formula; space group; functional; formation energy [eV/atom]
iridium germanide (IrGe4); P3121; PBEsol; -0.22
barium mercury phosphide (BaHg2P2); P-3m1; PET-MAD-S 1.6 (machine-learned potential); -0.46